Ca₂Pd₃Sb(101̄0) slab (P6₃/mmc, hexagonal), 14.5 Å film by HSE12s => calculated band gap 0.00 eV
Zr₂AgIn(110) slab (P4/mmm, tetragonal), 6.6 Å film by r2SCAN+rVV10 => calculated band gap 0.00 eV
Ba₂GeO₂S₂(010) slab (P2₁/m, monoclinic), 6.1 Å film by HSE06 => calculated band gap 4.35 eV
ScAu₈Ag₂, (100) thin film, about 14 Å thick (on the ordered crystal's own axes), with Li for the outermost Ag by HSE06 => calculated band gap 0.00 eV
Y2Nb2C3 (C2/m) by HISS+SOC => calculated band gap 0.00 eV
AlBN2 (R3m) by LDA => calculated band gap 3.10 eV
SnGe₃(110) slab (I4̄2d, tetragonal), 6.3 Å film, hydrogen-capped by GGA-PBEsol => calculated band gap 0.99 eV
NbV5 (P2/m) by WC => calculated band gap 0.00 eV